reaction Mo((CH3)3CN)2(N(CH3)2)(NH2)* → Mo((CH3)3CN)2(N(CH3)2)* + NH2* on Mo/N-terminated β-Mo2N(001) by optB88-vdW//rev-vdW-DF2 (remark: the same calculation in rev-vdW-DF2 missed its lab check; the program warned about an electronic state) => activation barrier from the adsorbed reactant 0.97 eV
an In vacancy with added H near the interface of amorphous Al2O3 on amorphous In3GaZn2O8, 2.3 Å into the amorphous In3GaZn2O8 from interface 1 by r2SCAN (remark: one site in one model; one charge is only metastable; the glass itself may hold the carrier; the passivant doesn't stay bonded at the defect; the defect moves or rebonds away from this site; includes a wider rearrangement of the stack; its depth differs with its charge; the same calculation in HSE06 missed its lab check) => transition level above valence band of amorphous In3GaZn2O8 (+3/+2) -0.45 eV